Compound & System & Functional & Result \\
\hline
isolated neutral Ga–Pt diatomic system & lowest-energy state found, separate α and β spatial orbitals & scalar-relativistic r2SCAN & total spin squared ⟨S²⟩ at an interatomic distance of 1.4 Å 0.76; total spin squared ⟨S²⟩ at an interatomic distance of 1.5 Å 0.76; total spin squared ⟨S²⟩ at an interatomic distance of 1.6 Å 0.76; total spin squared ⟨S²⟩ at an interatomic distance of 1.8 Å 0.76; total spin squared ⟨S²⟩ at an interatomic distance of 2 Å 0.76 \\
isolated neutral Al–Xe diatomic system & lowest-energy state found, separate α and β spatial orbitals & scalar-relativistic r2SCAN & total spin squared ⟨S²⟩ at an interatomic distance of 1.2 Å 0.79; total spin squared ⟨S²⟩ at an interatomic distance of 1.3 Å 0.78; total spin squared ⟨S²⟩ at an interatomic distance of 1.4 Å 0.78; total spin squared ⟨S²⟩ at an interatomic distance of 1.5 Å 0.77; total spin squared ⟨S²⟩ at an interatomic distance of 1.6 Å 0.77; total spin squared ⟨S²⟩ at an interatomic distance of 1.8 Å 0.77 \\
isolated neutral Be–Bi diatomic system & lowest-energy state found, separate α and β spatial orbitals & scalar-relativistic r2SCAN & total spin squared ⟨S²⟩ at an interatomic distance of 0.45 Å 0.75; total spin squared ⟨S²⟩ at an interatomic distance of 0.5 Å 0.75; total spin squared ⟨S²⟩ at an interatomic distance of 0.6 Å 0.75; total spin squared ⟨S²⟩ at an interatomic distance of 0.7 Å 0.76; total spin squared ⟨S²⟩ at an interatomic distance of 0.8 Å 0.76; total spin squared ⟨S²⟩ at an interatomic distance of 0.9 Å 0.76 \\
isolated neutral Kr–Ir diatomic system & lowest-energy state found, separate α and β spatial orbitals & scalar-relativistic r2SCAN & total spin squared ⟨S²⟩ at an interatomic distance of 0.35 Å 3.86; total spin squared ⟨S²⟩ at an interatomic distance of 0.4 Å 0.75; total spin squared ⟨S²⟩ at an interatomic distance of 0.45 Å 0.76; total spin squared ⟨S²⟩ at an interatomic distance of 0.5 Å 0.76; total spin squared ⟨S²⟩ at an interatomic distance of 0.6 Å 0.75; total spin squared ⟨S²⟩ at an interatomic distance of 0.7 Å 0.75 \\